Calculated properties

| formula | space group | case | theory | result |
|---|---|---|---|---|
| manganese silver arsenide Mn5AgAs2 | P4/nmm, #129 | - | r²SCAN+rVV10 | heat of formation -0.2 eV per atom |
| ruthenium germanide RuGe2 | C2/m, #12 | (20-1) slab | r2SCAN | surface energy per unit area 1.1 J/m2 |